Calculated properties

Task: estimate the B2GP-PLYP-D3(BJ)//ωB97X-D3(BJ) result for gaseous Mn(SiH3)(CO)4⁺ (doublet, rearranged, cation of: tetracarbonyl(silyl)manganese).
Answer: relative electronic energy of the quartet state (doublet = 0) 1.28 eV